Crystal  Space group  Method  Result
La3AsTe2  Immm  r²SCAN+rVV10  unscreened plasma energy of free electrons 4.06 eV; least unscreened plasma energy over polarisations 3.42 eV; lowest plasmon 1.50 eV; width of clear window above plasmon 0.00 eV; sunlight absorbed by an opaque piece 60 %; daylight through a 10 nm film 68 %
B6HfZr2  P6/mmm, no. 191  r²SCAN  unscreened plasma energy of free electrons 4.60 eV; least unscreened plasma energy over polarisations 4.47 eV; lowest plasmon 21.13 eV; sunlight absorbed by an opaque piece 45 %; daylight through a 10 nm film 21 %; width of hyperbolic range 0.00 eV
PdRh2Sn4  C2/m, no. 12  r²SCAN  unscreened plasma energy of free electrons 4.23 eV; least unscreened plasma energy over polarisations 3.30 eV; lowest plasmon 15.43 eV; plasmonic quality −ε1/ε2 at 633 nm 0.15; sunlight absorbed by an opaque piece 42 %; daylight through a 10 nm film 27 %
As3SeSn4  C2/m, no. 12  r²SCAN+rVV10  unscreened plasma energy of free electrons 7.20 eV; least unscreened plasma energy over polarisations 6.84 eV; lowest plasmon 16.03 eV; sunlight absorbed by an opaque piece 29 %; daylight through a 10 nm film 10 %; width of hyperbolic range 0.00 eV
HfTiAuN  Cmcm  r²SCAN  unscreened plasma energy of free electrons 3.20 eV; least unscreened plasma energy over polarisations 2.34 eV; lowest plasmon 14.91 eV; sunlight absorbed by an opaque piece 44 %; daylight through a 10 nm film 25 %; width of hyperbolic range 0.00 eV
Al4NiRhSc2  Amm2, no. 38  r²SCAN  unscreened plasma energy of free electrons 3.98 eV; least unscreened plasma energy over polarisations 3.18 eV; lowest plasmon 15.81 eV; plasmonic quality −ε1/ε2 at 633 nm 0.13; sunlight absorbed by an opaque piece 42 %; daylight through a 10 nm film 28 %
ScZrIn2  P4/mmm  r²SCAN  unscreened plasma energy of free electrons 4.29 eV; least unscreened plasma energy over polarisations 3.52 eV; lowest plasmon 13.81 eV; sunlight absorbed by an opaque piece 48 %; daylight through a 10 nm film 26 %; width of hyperbolic range 0.00 eV
In3PdRh2  P-3m1, no. 164  r²SCAN  unscreened plasma energy of free electrons 4.81 eV; least unscreened plasma energy over polarisations 4.48 eV; lowest plasmon 12.09 eV; plasmonic quality −ε1/ε2 at 633 nm 0.15; sunlight absorbed by an opaque piece 41 %; daylight through a 10 nm film 42 %
Y4Ru3Au  P4/mmm  r²SCAN  unscreened plasma energy of free electrons 4.69 eV; least unscreened plasma energy over polarisations 4.39 eV; lowest plasmon 11.74 eV; plasmonic quality −ε1/ε2 at 633 nm 0.06; sunlight absorbed by an opaque piece 40 %; daylight through a 10 nm film 33 %
As2Pd6Sb  C2/m, no. 12  r²SCAN  unscreened plasma energy of free electrons 3.93 eV; least unscreened plasma energy over polarisations 3.43 eV; lowest plasmon 16.06 eV; plasmonic quality −ε1/ε2 at 633 nm 0.37; sunlight absorbed by an opaque piece 36 %; daylight through a 10 nm film 24 %
La3NSeTe  P2_1/m, no. 11  r²SCAN+rVV10  unscreened plasma energy of free electrons 1.44 eV; least unscreened plasma energy over polarisations 1.12 eV; lowest plasmon 1.65 eV; width of clear window above plasmon 0.00 eV; sunlight absorbed by an opaque piece 66 %; daylight through a 10 nm film 71 %
HfCuSiAs  P4/nmm  r²SCAN  unscreened plasma energy of free electrons 3.54 eV; least unscreened plasma energy over polarisations 1.98 eV; lowest plasmon 18.82 eV; sunlight absorbed by an opaque piece 50 %; daylight through a 10 nm film 24 %; width of hyperbolic range 0.00 eV